Calculated properties

HISS gives NiPt3W (C2/c) a computed VBM–CBM gap of 0.0 eV.
r2SCAN predicts that Cu-site Re (Re_{Cu}) in stannite-type ZnCu2GeSe4 (site fraction 1/8) has a substitution energy of 3.5 eV.
optB86b-vdW predicts that a (11-20) slab of InAu2SbBi2 (around 9 Å in thickness, indices relative to the ordered structure's axes, outermost In exchanged for Sn) has a DOS near E_F (about ±0.2 eV) of 0.470 states/eV per atom.
rev-vdW-DF2 predicts that Al-site Ge (Ge_{Al}) (site 1 of 3) in Al3Ga2In3As8 (Cm) (site fraction 1/9) (remark: doubtful: it includes the strain energy of another functional's geometry) has a substitution energy of 1.4 eV.
PBEsol+DMFT predicts that NbTa2C3 (P-3m1) has a computed VBM–CBM gap of 0.0 eV.
PBEsol+DMFT gives Hf-site Cu (Cu_{Hf}) in orthorhombic-II HfO2 (site fraction 1/16) a largest paramagnetic-state d-shell local moment at long times of 0.036 μ_B and a largest unscreened (instantaneous) d-shell local moment of 0.241 μ_B.
PBEsol gives SnGd2S5 (Pbam) a largest atomic spin magnetic moment of 6.920 μ_B.
PBEsol predicts that Ni3Co4Ir (P3m1) has a bulk modulus B of 247 GPa.